When BaNiSn2Ge (space group I4mm) is calculated with HISS, the calculated band gap is 0.00 eV.
We ran PET-OMat-S (machine-learned potential) on Sm6ZnCu2Al3 (space group Cmmm) and found that its transverse speed of sound in a polycrystal is 1.847 km/s and its elastic Debye temperature is 213.9 K.